Cd3Hg2Se4Te (No. 44), (100) biaxial strain, ε = +1%
functional: DFT (r2SCAN)
distance from Cd to its farthest first-shell neighbor: 2.817 Å
εzz (z normal to the (100) plane): -0.975 %

Cd3S2Se4Zn3 (No. 6), (001) biaxial strain, ε = -0.8%
functional: DFT (r2SCAN)
distance from Cd to its farthest first-shell neighbor: 2.638 Å
εzz (z normal to the (001) plane): 0.595 %

Cd3HgTe4 (No. 42), uniaxial [110] strain of +1.5%
functional: hybrid DFT (HSE06)
distance from Cd to its farthest first-shell neighbor: 2.851 Å

CdCsErTe3 (No. 63)
functional: DFT-PBEsol
distance from Cd to its farthest first-shell neighbor: 2.837 Å

CdCu2Ga2S6Zn (No. 1)
functional: hybrid DFT (HSE06)
distance from Cd to its farthest first-shell neighbor: 2.590 Å

BiCa2CdP (No. 36), uniaxial [100] strain of -1.5%
functional: hybrid DFT (HSE06)
distance from Cd to its farthest first-shell neighbor: 2.852 Å
average transverse strain: 0.418 %

CdCu2GeS2Te2 (No. 42), uniaxial [001] strain of +0.75%
functional: hybrid DFT (HSE06)
distance from Cd to its farthest first-shell neighbor: 2.786 Å

Cd2HgMg2Te5 (No. 8), (001) biaxial strain, ε = -1%
functional: DFT (r2SCAN)
distance from Cd to its farthest first-shell neighbor: 2.841 Å
εzz (z normal to the (001) plane): 1.158 %

Pb3Sn2CdTe6 (C2/m), at 1 GPa
functional: hybrid DFT (HSE06)
distance from Cd to its farthest first-shell neighbor: 3.084 Å
volume strain εV: -2.166 %

Ag3Cd2CuGe2S2Te6 (No. 1)
functional: hybrid DFT (HSE06)
distance from Cd to its farthest first-shell neighbor: 2.902 Å

CdHg4SeTe4 (Imm2), -1% biaxial strain in the (001) plane
functional: DFT (r2SCAN)
distance from Cd to its farthest first-shell neighbor: 2.847 Å
εzz (z normal to the (001) plane): 1.392 %

C2H18CdN2O12S2 (No. 2), under 1 GPa pressure
functional: rVV10
distance from Cd to its farthest first-shell neighbor: 2.313 Å
volume strain εV: -2.325 %

MgCd3Se4 (C2/m), +3% uniaxial strain along [100]
functional: hybrid DFT (HSE06)
distance from Cd to its farthest first-shell neighbor: 2.873 Å
average transverse strain: -0.822 %

CdHgSe5Zn3 (No. 44)
functional: DFT (r2SCAN)
distance from Cd to its farthest first-shell neighbor: 2.638 Å